With AM05, we obtain for substitutional lead in Rh (site fraction 1/27) an average DOS within approximately ±0.4 eV of the Fermi level of 1.476 states/eV per atom. Calculations on a neutral aluminum vacancy (next to 6 Al, 4 Ni and 4 Pt) in intermetallic Pt3Ni2CuAl6 (Cmmm, orthorhombic) (24 atoms per supercell) with GGA-PBEsol yield an average DOS within approximately ±0.4 eV of the Fermi level of 0.380 states/eV per atom. Calculations on the (100) surface of Au2Ag3In2 (C2/m) (9.6 Å film) with r²SCAN yield a workfunction of 4.19 eV. Calculations on a palladium substitutional on niobium in A15 Nb3Ir (site fraction 1/24) with r²SCAN yield an average DOS within approximately ±0.4 eV of the Fermi level of 0.697 states/eV per atom. Calculations on a (001)-oriented surface of barium arsenide (Ba5As2) (C2/c, monoclinic) (12.9-Å-thick slab) with HSE06 yield an average DOS within approximately ±0.2 eV of the Fermi level of 0.601 states/eV per atom. Calculations on an isolated sheet of zirconium tin selenide (Zr4SnSe10) (C2/m, monoclinic) (number of layers: 2) with HSE06+D3 yield a calculated bandgap energy of 0.99 eV. Calculations on a (010)-oriented surface of calcium nickel phosphide (CaNi2P4) (Fddd, orthorhombic) (4.6-Å-thick slab) with optPBE-vdW yield a calculated bandgap energy of 0.00 eV. Calculations on a neutral In vacancy in ZrPtIn (F-43m) (24-atom cell, from the pure elements) with GGA-PBEsol yield an E_f of 2.65 eV. Calculations on a tin substitutional on iodine (site 2 of 2) in a sheet of LiInI4O12 (site fraction 1/8) with HISS (remark: doubtful) yield a calculated largest gap near EF of 3.661 eV. Calculations on a (010)-oriented surface of SrFeO2Cl (C2/m, monoclinic) (7.8-Å-thick slab) with r²SCAN (remark: not the ground state) yield a surface formation energy of 0.60 J m⁻². Calculations on GaAlTe3 (Cc) with LDA yield an effective mass of electrons of 0.21 m_0. With MACE-MPA-0 (machine-learned potential), we obtain for RuCo4Cu9 (P-6m2) a bulk modulus B0 of 158 GPa.